Relaxed structures from a DFT study of I on Sb's site in GaAlSb2 (P-4m2)

They can include metastable forms and reference structures, such as a clean host or a free molecule. Learned potentials proposed many of the starting structures, and made any amorphous part.

A periodic cell (Al12Ga12ISb23, charge +2), relaxed in r2SCAN+rVV10:
48
Lattice="-4.3383 -8.6766 -6.1288 4.3383 -8.6766 6.1288 -8.6766 4.3383 6.1288" pbc="T T T"
Al -6.669 -6.518 -2.936
Sb -2.22 -13.036 -1.561
Sb -6.485 -8.718 -1.511
Sb -2.189 -8.723 -1.507
Sb -6.484 -4.317 -1.509
Sb -2.183 -4.31 -1.507
Ga -4.34 -8.677 0.035
Ga -8.662 -4.383 0.011
Ga -4.334 -4.361 0.031
Sb -4.339 -10.854 1.523
Sb -8.66 -6.545 1.509
Sb -4.329 -6.518 1.536
Sb -0.005 -6.519 1.513
Sb -8.675 -2.186 1.478
Sb -4.362 -2.192 1.525
I 0.003 -15.19 1.568
Sb 0.001 -10.801 1.555
Sb -0.013 -2.236 1.557
Al -6.53 -10.856 3.027
Al -10.82 -6.513 3.039
Al -2.189 -10.843 3.069
Al -6.506 -6.508 3.058
Al -2.159 -6.511 3.068
Al -6.528 -2.186 3.068
Al -2.205 -2.189 3.066
Al -10.685 -2.179 3.194
Sb -6.452 -13.018 4.563
Sb -6.449 -8.702 4.572
Sb -2.161 -8.679 4.594
Sb 2.119 -8.674 4.571
Sb -6.506 -4.354 4.591
Sb -2.17 -4.349 4.595
Sb -6.504 -0.01 4.583
Ga -8.67 -8.385 5.914
Ga -8.67 3.999 5.896
Ga -4.309 -8.669 6.134
Ga -0.017 -8.724 6.135
Ga -4.338 -4.354 6.106
Ga -8.664 -4.321 6.105
Ga -0.022 -4.32 6.13
Ga -8.658 -0.033 6.107
Ga -4.348 -0.014 6.108
Sb -4.312 -6.507 7.631
Sb 0.008 -6.52 7.596
Sb -4.335 -2.185 7.608
Al -6.489 -2.178 9.146
Al -6.469 -6.519 9.168
Al -2.149 -6.533 9.173

A periodic cell (Al12Ga12ISb23), relaxed in r2SCAN+rVV10 with forces of up to 0.17 eV/Å left:
48
Lattice="-4.3383 -8.6766 -6.1288 4.3383 -8.6766 6.1288 -8.6766 4.3383 6.1288" pbc="T T T"
Al -6.612 -6.49 -2.972
Sb -2.215 -13.014 -1.599
Sb -6.511 -8.694 -1.519
Sb -2.175 -8.698 -1.532
Sb -6.473 -4.3 -1.509
Sb -2.155 -4.301 -1.474
Ga -4.338 -13.001 -0.006
Ga -4.336 -8.654 -0.001
Ga -8.675 -4.32 -0.023
Ga -4.319 -4.332 0.041
Ga 0.002 -4.438 0.118
Sb -4.301 -10.826 1.495
Sb -8.679 -6.487 1.499
Sb -4.338 -6.508 1.539
Sb -4.369 -2.153 1.543
Sb -0.035 -2.192 1.526
Sb -8.693 -2.146 1.512
I 0.003 -15.238 1.562
Sb 0.083 -10.866 1.601
Sb -0.018 -6.632 1.55
Al -6.479 -10.823 3.02
Al -10.872 -6.497 3.005
Al -2.152 -10.829 3.056
Al -6.525 -6.456 3.056
Al -2.175 -6.526 3.093
Al -2.176 -2.182 3.054
Al -6.537 -2.106 3.093
Al -10.748 -2.134 3.182
Sb -6.472 -8.652 4.566
Sb -2.198 -8.686 4.627
Sb -6.513 -4.3 4.599
Sb -2.168 -4.334 4.592
Sb -6.546 0.073 4.615
Sb -6.527 -12.852 4.676
Sb 2.195 -8.563 4.741
Ga -8.642 2.796 5.031
Ga -8.697 -8.438 5.956
Ga -0.018 -8.68 6.128
Ga -8.673 -4.412 6.131
Ga -4.33 -4.332 6.109
Ga -4.372 0.005 6.124
Ga -4.349 -8.625 6.162
Sb -0.003 -6.499 7.638
Sb -4.333 -2.165 7.638
Sb -4.291 -6.451 7.664
Al -6.509 -2.22 9.179
Al -6.391 -6.394 9.314
Al -2.14 -6.36 9.265

A periodic cell (Al12Ga12ISb23, charge -2), relaxed in r2SCAN+rVV10 with forces of up to 0.14 eV/Å left:
48
Lattice="-4.3383 -8.6766 -6.1288 4.3383 -8.6766 6.1288 -8.6766 4.3383 6.1288" pbc="T T T"
I -4.469 -7.335 -4.127
Al -2.211 -10.878 -3.066
Al -2.125 -6.52 -2.966
Al -6.719 -6.547 -2.867
Sb -2.146 -4.255 -1.613
Sb -1.992 -12.988 -1.493
Sb -2.122 -8.706 -1.49
Sb -6.472 -4.272 -1.547
Sb -6.61 -8.741 -1.401
Ga -4.221 -12.973 -0.074
Ga -8.69 -4.273 -0.053
Ga -4.328 -8.63 -0.009
Ga -0.018 -4.462 0.042
Ga -4.269 -4.264 -0.047
Ga 0.03 -8.791 0.056
Sb 0.051 -11.011 1.417
Sb -4.277 -10.81 1.478
Sb 0.026 -6.614 1.528
Sb -8.703 -6.425 1.505
Sb -4.288 -6.42 1.463
Sb -0.045 -2.257 1.529
Sb -8.75 -2.079 1.466
Sb -4.384 -2.126 1.526
Al -2.075 -10.803 2.981
Al -6.424 -10.683 3.015
Al 2.138 -10.679 3.037
Al -6.463 -6.324 2.963
Al -2.145 -6.496 3.058
Al 2.155 -6.473 3.119
Al -2.197 -2.168 3.067
Al -6.578 -2.038 3.058
Sb -6.479 -8.467 4.442
Sb -2.159 -8.67 4.588
Sb -2.129 -4.324 4.593
Sb -6.521 -4.218 4.579
Sb -6.527 0.129 4.606
Sb -6.571 -12.705 4.703
Sb 2.158 -8.586 4.705
Ga -8.66 2.842 5.04
Ga -4.377 -8.572 6.031
Ga -4.32 -4.29 6.085
Ga -0.025 -8.619 6.155
Ga -4.43 -0.008 6.236
Ga -8.417 -9.125 6.273
Sb -4.327 -6.426 7.625
Sb -0.06 -6.429 7.669
Sb -4.341 -2.185 7.706
Al -2.243 -6.256 9.307

A periodic cell (Al12Ga12ISb23, charge -1, atomic moments summing to 0.5 μB), relaxed in r2SCAN+rVV10 with forces of up to 0.17 eV/Å left:
48
Lattice="-4.3383 -8.6766 -6.1288 4.3383 -8.6766 6.1288 -8.6766 4.3383 6.1288" pbc="T T T"
I -4.372 -6.936 -4.376
Al -2.217 -10.829 -3.118
Al -6.636 -6.532 -2.922
Al -2.085 -6.499 -2.935
Sb -2.141 -12.974 -1.582
Sb -6.545 -8.721 -1.462
Sb -2.158 -8.703 -1.507
Sb -6.459 -4.297 -1.528
Sb -2.139 -4.274 -1.534
Ga -4.285 -12.995 -0.036
Ga 0.001 -8.734 0.028
Ga -4.331 -8.65 0.011
Ga -8.667 -4.312 -0.035
Ga -4.284 -4.308 0.004
Ga 0 -4.396 0.098
Sb 0.069 -10.88 1.529
Sb -4.29 -10.829 1.495
Sb -0.01 -6.586 1.534
Sb -8.692 -6.471 1.503
Sb -4.327 -6.474 1.517
Sb -0.05 -2.151 1.507
Sb -8.715 -2.13 1.497
Sb -4.376 -2.147 1.54
Al -6.461 -10.782 3.019
Al -2.118 -10.82 3.031
Al -6.511 -6.427 3.033
Al -2.168 -6.519 3.083
Al 2.148 -6.506 3.071
Al -2.181 -2.176 3.06
Al -6.555 -2.093 3.083
Sb -6.481 -8.599 4.522
Sb -2.183 -8.685 4.618
Sb -6.527 -4.28 4.595
Sb -2.153 -4.332 4.595
Sb -6.532 0.088 4.61
Sb -6.524 -12.82 4.67
Sb 2.179 -8.551 4.719
Ga -8.657 2.819 4.995
Ga -8.635 -8.686 6.1
Ga -0.017 -8.663 6.14
Ga -4.364 -8.615 6.112
Ga -4.332 -4.319 6.094
Ga -4.388 -0.009 6.171
Sb -0.003 -6.48 7.648
Sb -4.301 -6.447 7.644
Sb -4.344 -2.183 7.667
Al -6.447 -6.361 9.254
Al -2.159 -6.337 9.263

A periodic cell (Al12Ga12ISb23, charge +1, atomic moments summing to 0.5 μB), relaxed in r2SCAN+rVV10 with forces of up to 0.14 eV/Å left:
48
Lattice="-4.3383 -8.6766 -6.1288 4.3383 -8.6766 6.1288 -8.6766 4.3383 6.1288" pbc="T T T"
Al -6.689 -6.451 -2.904
Sb -2.2 -13.029 -1.583
Sb -6.475 -8.689 -1.532
Sb -2.172 -8.706 -1.532
Sb -6.502 -4.268 -1.469
Sb -2.162 -4.269 -1.484
Ga -4.329 -12.988 -0.003
Ga -4.32 -8.656 0.018
Ga -8.701 -4.336 0.004
Ga -4.324 -4.327 0.042
Sb -4.324 -10.833 1.511
Sb 0.014 -10.787 1.541
Sb -8.666 -6.515 1.493
Sb -4.315 -6.5 1.532
Sb 0 -6.523 1.504
Sb -8.702 -2.152 1.492
Sb -4.342 -2.155 1.529
Sb 0.005 -2.223 1.496
I -0.006 -14.899 1.68
Al -6.508 -10.87 3.028
Al -10.841 -6.509 3.016
Al -6.504 -6.496 3.038
Al -2.155 -2.169 3.039
Al -2.17 -10.826 3.059
Al -2.146 -6.496 3.07
Al -6.527 -2.162 3.054
Al -10.693 -2.123 3.225
Sb -6.471 -13.041 4.539
Sb 2.194 -8.699 4.55
Sb -6.45 -8.69 4.556
Sb -2.138 -8.668 4.595
Sb -6.499 -4.337 4.573
Sb -2.148 -4.321 4.589
Sb -6.509 0.006 4.575
Ga -8.666 -8.343 5.911
Ga -8.636 4.2 6.048
Ga -4.303 -8.653 6.115
Ga 0.052 -8.711 6.092
Ga -8.652 -4.314 6.109
Ga -4.326 -4.327 6.095
Ga -8.651 -0.03 6.132
Ga -4.342 -0.002 6.096
Sb -4.307 -6.491 7.612
Sb 0.029 -6.522 7.585
Sb -4.328 -2.165 7.614
Al -2.137 -6.52 9.149
Al -6.494 -2.199 9.15
Al -6.46 -6.505 9.154

A periodic cell (Al12Ga12ISb23, charge -1, atomic moments summing to 0.4 μB), relaxed in r2SCAN+rVV10 with forces of up to 0.14 eV/Å left:
48
Lattice="-4.3383 -8.6766 -6.1288 4.3383 -8.6766 6.1288 -8.6766 4.3383 6.1288" pbc="T T T"
Al -6.476 -6.867 -3.265
Sb -6.444 -4.574 -1.708
Sb -2.186 -13.019 -1.535
Sb -6.549 -8.833 -1.477
Sb -2.185 -8.653 -1.54
Sb -2.099 -4.273 -1.541
Ga -8.679 -4.448 -0.213
Ga -4.327 -4.354 -0.104
Ga -4.355 -8.702 0.005
Ga -1.192 0.192 1.077
I 0.398 -14.548 1.443
Sb -8.573 -2.274 1.408
Sb -4.328 -10.895 1.5
Sb 0.056 -10.639 1.53
Sb -8.653 -6.516 1.484
Sb -4.303 -6.487 1.452
Sb 0.031 -6.37 1.536
Sb -4.275 -2.195 1.455
Sb 0.04 -2.112 1.55
Al -2.14 -10.989 3.006
Al -2.165 -6.597 3.03
Al -6.463 -6.514 3.003
Al -6.442 -2.182 3.014
Al -6.473 -11.016 3.095
Al -10.792 -6.504 3.077
Al -2.13 -2.337 3.092
Al -10.605 -2.123 3.102
Sb -2.198 -8.799 4.53
Sb -6.349 -8.72 4.463
Sb -2.206 -4.481 4.623
Sb -6.513 -4.342 4.564
Sb -6.468 -0.004 4.558
Sb 2.226 -8.616 4.676
Sb -6.727 -13.029 4.79
Ga -8.564 -7.622 5.375
Ga -0.055 -8.679 6.046
Ga -4.302 -8.708 6.132
Ga -4.379 -4.39 6.136
Ga -0.012 -4.371 6.118
Ga -8.67 -4.152 6.12
Ga -8.618 0.106 6.111
Ga -4.363 -0.061 6.181
Sb -0.063 -6.534 7.629
Sb -4.302 -6.545 7.657
Sb -4.325 -2.237 7.673
Al -6.448 -6.425 9.21
Al -6.479 -2.164 9.211
Al -2.161 -6.406 9.27

A periodic cell (Al12Ga12ISb23, charge -1, atomic moments summing to 0.4 μB), relaxed in r2SCAN+rVV10 with forces of up to 0.14 eV/Å left:
48
Lattice="-4.3383 -8.6766 -6.1288 4.3383 -8.6766 6.1288 -8.6766 4.3383 6.1288" pbc="T T T"
I -4.788 -7.083 -4.54
Al -2.231 -10.887 -2.962
Al -6.816 -6.569 -2.911
Sb -2.254 -8.472 -1.777
Sb -2.22 -4.227 -1.564
Sb -6.502 -4.331 -1.534
Sb -1.909 -12.967 -1.35
Sb -6.609 -8.735 -1.431
Ga -0.131 -8.662 -0.161
Ga -4.243 -13.01 -0.123
Ga -4.299 -8.65 -0.09
Ga -0.079 -4.426 0.015
Ga -8.653 -4.334 0.024
Ga -4.333 -4.329 0.004
Sb -4.328 -10.836 1.428
Sb -0.075 -10.826 1.404
Sb -0.022 -6.594 1.483
Sb -4.356 -6.508 1.493
Sb -4.383 -2.159 1.519
Sb -8.662 -2.122 1.466
Sb -8.749 -6.493 1.555
Sb -0.034 -2.268 1.553
Al -10.989 -1.788 2.721
Al -2.185 -10.857 3.012
Al -6.485 -10.763 2.994
Al 2.036 -10.69 3.04
Al -2.178 -6.493 3.032
Al -6.53 -6.436 3.03
Al 2.102 -6.321 3.116
Al -2.22 -2.171 3.069
Al -6.541 -2.097 3.079
Sb -2.084 -8.672 4.545
Sb -6.452 -8.614 4.535
Sb -6.436 -12.877 4.585
Sb 2.104 -8.548 4.573
Sb -6.535 -4.283 4.582
Sb -2.185 -4.341 4.599
Sb -6.575 0.064 4.624
Ga -8.677 3.395 5.421
Ga -4.244 -8.646 6.024
Ga -4.361 -4.336 6.123
Ga 0.007 -8.65 6.163
Ga -4.434 -0.02 6.208
Ga -7.464 -8.773 7.015
Sb -4.427 -6.506 7.644
Sb -0.151 -6.46 7.63
Sb -4.403 -2.194 7.7
Al -2.298 -6.419 9.246

A periodic cell (Al24Ga24ISb47, charge +1, atomic moments summing to 0.5 μB), relaxed in r2SCAN+rVV10:
96
Lattice="8.6766 0 -12.2576 4.3383 13.0149 -6.1288 8.6766 4.3383 12.2576" pbc="T T T"
Sb 10.857 8.672 -13.78
Sb 10.858 12.982 -13.754
Sb 15.175 12.975 -13.755
Ga 13.025 8.687 -12.262
Ga 13.015 13.019 -12.222
I 8.681 2.131 -10.671
Sb 13.042 6.528 -10.731
Sb 8.684 6.572 -10.7
Sb 8.69 10.843 -10.74
Sb 13.02 10.845 -10.722
Sb 17.347 15.181 -10.749
Al 10.877 6.524 -9.203
Al 10.848 10.837 -9.193
Al 15.194 10.842 -9.191
Al 15.2 15.177 -9.188
Al 10.999 2.16 -9.055
Sb 15.191 8.677 -7.657
Sb 6.579 13.023 -7.688
Sb 10.854 13.013 -7.659
Sb 15.192 13.013 -7.653
Sb 6.523 4.375 -7.634
Sb 10.834 4.377 -7.634
Sb 6.518 8.687 -7.646
Sb 10.854 8.678 -7.648
Ga 8.679 4.337 -6.097
Ga 13.033 4.332 -6.134
Ga 8.688 8.668 -6.135
Ga 13.028 8.668 -6.136
Ga 8.713 12.991 -6.118
Ga 13.024 13.007 -6.139
Ga 17.356 13.011 -6.138
Sb 4.348 2.167 -4.612
Sb 8.682 2.175 -4.584
Sb 4.351 6.48 -4.601
Sb 8.684 6.517 -4.595
Sb 13.012 6.507 -4.609
Sb 4.34 10.764 -4.556
Sb 8.7 10.835 -4.603
Sb 13.014 10.846 -4.619
Sb 17.36 10.85 -4.612
Sb 13.003 15.177 -4.61
Sb 17.336 15.175 -4.604
Al 6.502 2.167 -3.061
Al 6.513 6.502 -3.061
Al 10.857 6.503 -3.06
Al 15.194 6.516 -3.106
Al 6.54 10.825 -3.069
Al 10.867 10.841 -3.059
Al 15.18 10.863 -3.094
Al 10.847 15.177 -3.061
Al 15.164 15.181 -3.069
Al 19.493 15.169 -3.066
Sb 2.227 4.339 -1.553
Sb 15.12 4.349 -1.562
Sb 15.127 8.682 -1.556
Sb 6.516 4.337 -1.523
Sb 10.841 4.337 -1.524
Sb 6.512 8.672 -1.521
Sb 10.843 8.675 -1.522
Sb 10.845 13.012 -1.525
Sb 15.174 13.016 -1.533
Ga 17.353 8.944 -0.189
Ga 8.679 4.326 0.003
Ga 12.99 4.319 0.011
Ga 4.364 4.368 0.007
Ga 8.679 8.666 0.002
Ga 12.992 8.716 0.011
Ga 8.691 12.994 0.007
Ga 13.014 13.033 -0.01
Ga 17.349 13.033 -0.035
Ga 17.334 17.344 -0.002
Sb 4.34 2.175 1.5
Sb 8.694 6.503 1.519
Sb 13.023 6.52 1.497
Sb 8.678 10.836 1.528
Sb 13.01 10.878 1.527
Sb 13.02 15.197 1.52
Al 10.84 15.165 3.038
Al 15.198 15.165 3.04
Al 6.537 6.506 3.066
Al 10.853 6.504 3.062
Al 10.841 10.851 3.061
Al 15.173 10.867 3.059
Al 15.041 6.501 3.199
Sb 6.514 4.338 4.597
Sb 10.844 4.338 4.593
Sb 10.846 8.679 4.589
Sb 10.844 13.02 4.603
Ga 13.019 16.913 5.835
Ga 8.681 4.336 6.115
Ga 8.683 8.69 6.111
Ga 12.998 8.656 6.118
Ga 13.015 12.957 6.112
Sb 8.681 6.519 7.624
Al 10.842 6.514 9.152
Al 10.854 10.857 9.17

A periodic cell (Al24Ga24ISb47, charge +2), relaxed in r2SCAN+rVV10:
96
Lattice="8.6766 0 -12.2576 4.3383 13.0149 -6.1288 8.6766 4.3383 12.2576" pbc="T T T"
Sb 10.849 8.673 -13.774
Sb 10.854 12.978 -13.753
Sb 15.167 12.98 -13.754
Ga 13.019 8.686 -12.254
Ga 13.01 13.019 -12.217
I 8.68 2.168 -10.684
Sb 13.037 6.521 -10.73
Sb 8.679 6.572 -10.686
Sb 13.016 10.841 -10.724
Sb 8.684 10.853 -10.731
Sb 17.341 15.185 -10.736
Al 10.88 6.526 -9.191
Al 10.849 10.844 -9.186
Al 15.185 10.847 -9.187
Al 15.188 15.18 -9.176
Al 11.006 2.171 -9.048
Sb 6.562 13.019 -7.675
Sb 6.518 4.373 -7.628
Sb 10.831 4.378 -7.625
Sb 6.511 8.677 -7.643
Sb 10.848 8.681 -7.641
Sb 15.185 8.679 -7.649
Sb 10.852 13.011 -7.648
Sb 15.18 13.01 -7.645
Ga 8.674 4.333 -6.089
Ga 13.03 4.339 -6.119
Ga 8.682 8.663 -6.125
Ga 13.023 8.674 -6.128
Ga 8.705 12.984 -6.11
Ga 13.018 13.015 -6.122
Ga 17.344 13.006 -6.131
Sb 4.342 2.169 -4.601
Sb 8.675 2.169 -4.58
Sb 4.35 6.493 -4.602
Sb 8.68 6.508 -4.592
Sb 13.009 6.509 -4.603
Sb 4.336 10.776 -4.556
Sb 8.691 10.827 -4.6
Sb 13.009 10.842 -4.613
Sb 17.352 10.841 -4.611
Sb 12.997 15.182 -4.604
Sb 17.331 15.168 -4.605
Al 6.512 6.51 -3.054
Al 10.85 6.506 -3.053
Al 15.199 6.506 -3.099
Al 6.537 10.829 -3.059
Al 10.857 10.842 -3.055
Al 15.18 10.861 -3.085
Al 10.838 15.182 -3.053
Al 15.164 15.184 -3.065
Al 19.486 15.17 -3.065
Al 6.501 2.168 -3.048
Sb 2.222 4.332 -1.549
Sb 6.515 4.34 -1.52
Sb 10.836 4.338 -1.519
Sb 15.131 4.342 -1.549
Sb 6.509 8.673 -1.511
Sb 10.834 8.675 -1.519
Sb 15.127 8.67 -1.548
Sb 10.841 13.012 -1.522
Sb 15.175 13.015 -1.529
Ga 17.351 9.01 -0.216
Ga 8.676 4.335 0.013
Ga 12.987 4.311 0.012
Ga 4.366 4.366 0.015
Ga 8.675 8.674 0.013
Ga 12.982 8.704 0.014
Ga 8.687 13.014 0.011
Ga 13.011 13.022 -0.007
Ga 17.343 13.05 -0.023
Sb 4.338 2.169 1.498
Sb 8.686 6.504 1.525
Sb 13.015 6.506 1.495
Sb 8.669 10.845 1.523
Sb 12.998 10.862 1.522
Sb 13.014 15.185 1.517
Al 10.842 15.163 3.045
Al 15.182 15.163 3.048
Al 6.526 6.511 3.074
Al 10.851 6.506 3.069
Al 10.834 10.85 3.064
Al 15.153 10.859 3.062
Al 15.025 6.506 3.204
Sb 6.505 4.339 4.603
Sb 10.845 4.336 4.6
Sb 10.846 8.679 4.596
Sb 10.835 13.014 4.607
Ga 13.015 17.014 5.913
Ga 8.677 4.331 6.117
Ga 12.993 4.342 6.137
Ga 8.678 8.683 6.115
Ga 12.993 8.668 6.131
Ga 13.005 12.974 6.111
Sb 8.675 6.507 7.624
Al 10.827 6.505 9.16
Al 10.846 10.864 9.174

A periodic cell (Al24Ga24ISb47), relaxed in r2SCAN+rVV10:
96
Lattice="8.6766 0 -12.2576 4.3383 13.0149 -6.1288 8.6766 4.3383 12.2576" pbc="T T T"
Al 10.861 10.823 -15.345
Sb 10.858 8.674 -13.779
Sb 10.864 12.979 -13.771
Sb 15.179 12.975 -13.764
Ga 8.696 8.693 -12.266
Ga 13.033 8.687 -12.263
Ga 8.683 12.981 -12.244
Ga 13.019 13.018 -12.228
I 8.685 2.118 -10.702
Sb 13.041 6.524 -10.726
Sb 8.679 6.556 -10.675
Sb 8.671 10.824 -10.717
Sb 13.03 10.841 -10.721
Sb 17.398 15.173 -10.698
Al 10.883 6.523 -9.179
Al 6.488 6.56 -9.163
Al 10.85 10.848 -9.201
Al 15.202 10.858 -9.181
Al 15.213 15.188 -9.188
Al 10.952 2.169 -9.076
Al 6.506 10.926 -9.129
Sb 6.531 4.38 -7.636
Sb 10.847 4.366 -7.618
Sb 6.484 8.716 -7.608
Sb 10.844 8.691 -7.644
Sb 15.199 8.689 -7.641
Sb 10.892 13.006 -7.643
Sb 15.21 13.024 -7.64
Sb 6.548 13.098 -7.584
Ga 4.347 4.287 -6.123
Ga 8.681 4.344 -6.087
Ga 13.031 4.321 -6.093
Ga 8.671 8.673 -6.122
Ga 13.019 8.686 -6.136
Ga 8.72 13.006 -6.141
Ga 13.047 13.018 -6.12
Ga 17.386 13.017 -6.134
Ga 4.343 8.609 -5.999
Sb 4.36 2.138 -4.609
Sb 8.69 2.171 -4.581
Sb 4.357 6.405 -4.558
Sb 8.683 6.516 -4.577
Sb 13.006 6.524 -4.616
Sb 4.352 10.848 -4.574
Sb 8.694 10.847 -4.6
Sb 13.024 10.847 -4.6
Sb 17.361 10.854 -4.595
Sb 13.01 15.175 -4.579
Sb 17.351 15.186 -4.605
Al 2.189 2.138 -3.082
Al 2.173 6.503 -3.053
Al 15.172 6.49 -3.085
Al 6.513 10.816 -3.076
Al 10.856 10.849 -3.054
Al 15.193 10.873 -3.061
Al 15.193 15.189 -3.054
Al 6.516 2.159 -3.047
Al 6.52 6.485 -3.025
Al 10.858 6.511 -3.044
Sb 2.203 4.313 -1.529
Sb 6.51 4.319 -1.49
Sb 10.812 4.339 -1.511
Sb 6.535 8.671 -1.507
Sb 10.85 8.683 -1.506
Sb 15.135 8.673 -1.544
Sb 10.847 13.014 -1.509
Sb 15.19 13.024 -1.507
Sb 15.153 4.449 -1.443
Ga 17.344 8.944 -0.16
Ga 4.346 4.347 0.034
Ga 8.669 4.329 0.034
Ga 12.977 4.335 -0.007
Ga 8.688 8.673 0.031
Ga 13.003 8.717 0.035
Ga 8.682 13.03 0.021
Ga 13.017 13.062 0.012
Sb 4.343 2.16 1.528
Sb 8.705 6.503 1.549
Sb 13.028 6.518 1.517
Sb 8.692 10.854 1.537
Sb 13.013 10.888 1.539
Sb 13.029 15.213 1.544
Al 6.504 2.178 3.098
Al 6.53 6.518 3.083
Al 10.874 6.524 3.093
Al 10.85 10.882 3.097
Al 15.092 6.515 3.175
Al 10.898 15.277 3.158
Sb 10.863 4.346 4.611
Sb 6.512 4.354 4.623
Sb 10.852 8.695 4.621
Sb 10.892 13.046 4.642
Ga 13.013 15.911 5.085
Ga 8.691 4.337 6.129
Ga 8.685 8.679 6.15
Sb 8.683 6.507 7.658

A periodic cell (Al12Ga12ISb23), relaxed in r2SCAN+rVV10 with forces of up to 0.15 eV/Å left:
48
Lattice="-4.3383 -8.6766 -6.1288 4.3383 -8.6766 6.1288 -8.6766 4.3383 6.1288" pbc="T T T"
Al -2.305 -10.99 -3.072
Al -6.766 -6.478 -2.952
Sb -2.196 -4.523 -1.674
Sb -2.264 -13.146 -1.569
Sb -6.424 -4.293 -1.553
Sb -2.252 -8.829 -1.462
Sb -6.536 -8.69 -1.518
Ga -8.63 -4.261 -0.151
Ga -0.048 -8.635 0.002
Ga -4.26 -4.357 -0.027
Ga -4.396 -8.671 0.058
Ga -11.5 -4.387 1.107
Sb -0.076 -2.232 1.443
Sb -8.649 -2.116 1.426
I -0.225 -14.906 1.531
Sb -4.411 -10.859 1.534
Sb -4.392 -6.49 1.529
Sb -0.038 -6.489 1.521
Sb -8.782 -6.424 1.477
Sb -4.337 -2.168 1.468
Sb 0.005 -10.759 1.567
Al -10.801 -2.485 2.936
Al -2.218 -10.815 3.029
Al -6.596 -6.45 3.026
Al -6.505 -2.164 3.007
Al -2.186 -2.174 3.04
Al -6.587 -10.848 3.059
Al 2.163 -10.849 3.149
Al 2.123 -6.73 3.102
Al -2.211 -6.501 3.055
Sb -6.541 -0.001 4.546
Sb -6.549 -12.993 4.582
Sb -2.165 -8.667 4.582
Sb -6.51 -8.643 4.553
Sb -6.563 -4.304 4.583
Sb -2.228 -4.33 4.59
Sb 2.422 -8.766 4.764
Ga -8.754 -8.288 5.888
Ga 0.097 -8.716 6
Ga -8.729 -0.057 6.039
Ga -4.335 -8.584 6.106
Ga -4.389 -4.295 6.123
Ga -0.069 -4.336 6.132
Ga -4.414 0.046 6.119
Sb -0.083 -6.551 7.582
Sb -4.392 -6.46 7.65
Sb -4.411 -2.127 7.641
Al -2.213 -6.487 9.182

A periodic cell (Al12Ga12ISb23, charge +2), relaxed in HSE06:
48
Lattice="-4.3383 -8.6766 -6.1288 4.3383 -8.6766 6.1288 -8.6766 4.3383 6.1288" pbc="T T T"
Al -6.667 -6.518 -2.935
Sb -2.223 -13.038 -1.568
Sb -6.488 -8.72 -1.518
Sb -2.188 -8.722 -1.513
Sb -6.482 -4.316 -1.515
Sb -2.186 -4.312 -1.514
Ga -4.341 -8.674 0.033
Ga -8.664 -4.38 0.009
Ga -4.334 -4.363 0.035
Sb -4.34 -10.851 1.526
Sb -8.661 -6.542 1.512
Sb -4.327 -6.52 1.545
Sb -0.006 -6.516 1.517
Sb -8.672 -2.188 1.486
Sb -4.363 -2.189 1.529
I 0.002 -15.187 1.571
Sb 0.004 -10.803 1.564
Sb -0.011 -2.239 1.565
Al -6.528 -10.855 3.028
Al -10.818 -6.513 3.04
Al -2.189 -10.843 3.067
Al -6.507 -6.509 3.055
Al -2.157 -6.511 3.069
Al -6.526 -2.186 3.07
Al -2.205 -2.189 3.063
Al -10.685 -2.179 3.191
Sb -6.455 -13.02 4.556
Sb -6.447 -8.7 4.567
Sb -2.164 -8.681 4.587
Sb 2.121 -8.672 4.565
Sb -6.509 -4.355 4.584
Sb -2.168 -4.348 4.589
Sb -6.503 -0.009 4.577
Ga -8.672 -8.382 5.912
Ga -8.67 3.997 5.901
Ga -4.31 -8.67 6.138
Ga -0.018 -8.721 6.133
Ga -4.34 -4.352 6.104
Ga -8.664 -4.323 6.109
Ga -0.023 -4.322 6.134
Ga -8.66 -0.03 6.105
Ga -4.349 -0.016 6.112
Sb -4.313 -6.504 7.634
Sb 0.011 -6.523 7.604
Sb -4.332 -2.187 7.617
Al -6.489 -2.179 9.143
Al -6.466 -6.519 9.169
Al -2.149 -6.534 9.171

A periodic cell (Al12Ga12ISb23, charge +1, net moment 1 μB), relaxed in HSE06:
48
Lattice="-4.3383 -8.6766 -6.1288 4.3383 -8.6766 6.1288 -8.6766 4.3383 6.1288" pbc="T T T"
Al -6.632 -6.487 -2.953
Sb -2.223 -13.021 -1.584
Sb -6.495 -8.691 -1.521
Sb -2.18 -8.696 -1.531
Sb -6.483 -4.299 -1.503
Sb -2.163 -4.285 -1.489
Ga -4.332 -8.668 0.013
Ga -8.655 -4.345 0.026
Ga -4.325 -4.343 0.037
Ga 0.008 -4.418 0.052
Sb -4.321 -10.84 1.512
Sb -0.012 -6.591 1.529
Sb -8.662 -6.518 1.517
Sb -4.327 -6.514 1.538
Sb -8.684 -2.157 1.518
Sb -4.364 -2.173 1.547
I 0.006 -15.18 1.594
Sb 0.017 -10.857 1.564
Sb -0.019 -2.258 1.575
Al -6.505 -10.813 3.021
Al -10.833 -6.496 3.031
Al -2.177 -10.829 3.068
Al -6.504 -6.478 3.061
Al -2.163 -6.515 3.08
Al -2.196 -2.175 3.071
Al -6.529 -2.138 3.095
Al -10.725 -2.133 3.194
Sb -6.418 -12.949 4.561
Sb -6.461 -8.668 4.579
Sb -2.181 -8.676 4.613
Sb 2.097 -8.637 4.577
Sb -6.51 -4.325 4.598
Sb -2.178 -4.34 4.593
Sb -6.528 0.039 4.604
Ga -8.66 3.338 5.411
Ga -8.694 -8.446 5.944
Ga -0.022 -8.707 6.143
Ga -8.673 -4.383 6.12
Ga -4.338 -4.35 6.12
Ga -0.019 -4.326 6.125
Ga -4.356 0.002 6.111
Ga -4.327 -8.644 6.161
Sb 0.017 -6.516 7.615
Sb -4.331 -2.168 7.624
Sb -4.303 -6.481 7.673
Al -6.499 -2.175 9.145
Al -6.463 -6.469 9.209
Al -2.127 -6.46 9.209
